- single germanium solute atom on a substitutional site 4.6 Å below the (100) surface of tungsten: BEEF-vdW on rescaled rev-vdW-DF2 geometries (remark: the same calculation in rev-vdW-DF2 missed its lab check on pure metals) Ge_W defect formation energy with chemical potentials from solid Ge and solid W 1.59 eV
- monoclinic HfO₂ in P2₁/c, vacancy on Hf's site, defect charge of -4: r2SCAN meta-GGA (remark: a lower structure may have been missed; this charge state may not be the stable one) distance from the vacancy to the nearest O atom 2.13 Å, separation between the vacant lattice site and the 2nd closest neighboring oxygen atom 2.17 Å, distance from the vacancy to the 3rd nearest O atom 2.33 Å, radial distance r from the vacancy to its 4th nearest oxygen atom 2.37 Å, radial distance r from the vacancy to its 5th nearest oxygen atom 2.42 Å, radial distance r from the vacancy to its 6th nearest oxygen atom 2.45 Å
- amorphous In-Ga-Zn oxide (In:Ga:Zn = 1:1:4), Zn atom (bonded to 4 O; 2.87 Å from the defect) at interstitial H (charge -1; as H on metal; nearest metals Zn at 1.6 Å, Zn at 1.7 Å, Zn at 2.9 Å, Ga at 3.2 Å and In at 3.5 Å): r2SCAN meta-GGA (remark: such values missed their lab check; a learned potential made the glass; usually not the lowest form at this charge; includes a lasting rearrangement of the glass) ⁶⁷Zn quadrupole coupling C_Q (eQV_zz/h) -34.5 MHz, EFG asymmetry parameter η 0.49
- cleavage of the CCl₃–O bond in gas-phase CCl₃O, parent molecule: trichloromethoxy radical: r2SCAN-D4//ωB97X-D3(BJ) (remark: not checked against measurements) bond cleavage energy at 0 K 3.77 eV
- amorphous Ga-Zn mixed oxide with a molar Ga-to-Zn ratio of 1:5, O atom (bonded to 3 Zn at 1.87 to 1.93 Å), quenched, defect-free, sample ID 2: LAK on r2SCAN geometries (remark: such values missed their lab check; a learned potential made the glass) NQCC C_Q for ¹⁷O 2.80 MHz
- HBr adsorbed on bare In0.5Ga0.5As(110), coverage 0.69 per nm², reacted: split into Br (on In) and H (on As), 1 Br-H bond opened: HSE06-D3//r2SCAN+rVV10 (remark: the same calculation in r2SCAN+rVV10 missed its lab check; the alloy is an ordered stand-in; other products may be lower) energy change on reactive adsorption of the gas-phase molecule (negative if exothermic) -1.43 eV
- interstitial H near the interface of Al2O3 on As-terminated In0.5Ga0.5As(001), 1.6 Å into the In0.5Ga0.5As from interface 2, the lower As-terminated (001) face of In0.5Ga0.5As against Al2O3, bonded to 1 As at charge +1, bonded to 1 As at charge -1, Fermi level at the VBM of In0.5Ga0.5As, against H2 molecules: HSE06 hybrid DFT (remark: one site in one model; not checked against measurements) E_form(q = +1) -0.25 eV, E_form(q = 0) 0.39 eV
- an isolated pair of neutral Be and Ni atoms, lowest electronic state found, classical scattering by the repulsive part of the potential, by centre-of-mass energy: scalar-relativistic r2SCAN (remark: not checked against measurements) transport cross section at 100 eV 1.62 Å², transport cross section at 300 eV 0.887 Å², transport cross section at 1000 eV 0.375 Å², transport cross section at 3000 eV 0.150 Å²